{"formula": "Sr2HgO3", "sg": "R-3m", "xc": "MACE-MPA-0 (machine-learned potential)", "incompressibility [GPa]": 66}
{"formula": "stannite Cu2ZnSiTe4", "sg": "I-42m", "case": "+2.4% biaxial strain in the (100) plane, other dimensions held", "xc": "HISS+SOC", "theoretical band gap [eV]": 1.1, "measured": "unstrained Cu2ZnSiTe4 (stannite, I-42m): band gap = 1.47 eV (300 K, direct)"}